DFT results

hydroxylated (-111) surface of monoclinic HfO$_2$ with terminal and bridging OH coverages of 2.3 and 2.3 nm⁻², respectively, tetrakis(ethylmethylamido)hafnium adsorbed, supercell area of 1.31 nm² by transition-state theory on HSE06-D3(BJ)//r2SCAN+rVV10 (remark: not checked against measurements) => molecular desorption activation energy from the local Arrhenius slope at 250 °C 2.42 eV, log10(k$_{des}$/s⁻¹) for molecular desorption at 150 °C -3.7, log10(k$_{des}$/s⁻¹) for molecular desorption at 250 °C 1.9, log10(k$_{des}$/s⁻¹) for molecular desorption at 350 °C 5.6, log10(k$_{des}$/s⁻¹) for molecular desorption at 450 °C 8.3
amorphous SiO2 with 4.1 OH per nm², Mo(CO)6 adsorbed on a full inhibitor layer of octylphosphonic acid (bound by OctPO3H2 + OH* → PC8H18O3* + H2O; 4.1 per nm²), 1.45 nm² cell by transition-state theory on r2SCAN+rVV10 (remark: not checked against measurements; one patch of a glass that a learned potential made; the slab has a lower form; with estimated vibrations) => molecular desorption activation energy from the local Arrhenius slope at 250 °C 0.40 eV, log10 of the pre-exponential factor for molecular desorption in s⁻¹ at 250 °C 16.4, log10(k$_{des}$/s⁻¹) for molecular desorption at 150 °C 11.7, log10(k$_{des}$/s⁻¹) for molecular desorption at 250 °C 12.6
bare W(110), bis(acetylacetonato)dioxomolybdenum adsorbed on a full inhibitor layer of acetylacetone (enol) (bound by Hacac → C5H7O2* + ½ H2; 2.7 per nm²), 1.48 nm² cell by transition-state theory on optB88-vdW//r2SCAN+rVV10 (remark: not checked against measurements; with estimated vibrations) => molecular desorption activation energy from the local Arrhenius slope at 250 °C 0.95 eV, log10(k$_{des}$/s⁻¹) for molecular desorption at 150 °C 7.2, log10(k$_{des}$/s⁻¹) for molecular desorption at 250 °C 9.4, log10(k$_{des}$/s⁻¹) for molecular desorption at 350 °C 10.8
bare Ru(10-10) slab, MoCl5 adsorbed, supercell area of 0.92 nm² by transition-state theory on rev-vdW-DF2//r2SCAN+rVV10 (remark: this method missed its lab check on desorption; its electronic state is in doubt; r2SCAN+rVV10's magnetism here may be an artefact) => molecular desorption activation energy from the local Arrhenius slope at 250 °C 6.86 eV, log10(k$_{des}$/s⁻¹) for molecular desorption at 150 °C -62.7, log10(k$_{des}$/s⁻¹) for molecular desorption at 250 °C -47.1, log10(k$_{des}$/s⁻¹) for molecular desorption at 350 °C -36.5, log10(k$_{des}$/s⁻¹) for molecular desorption at 450 °C -28.8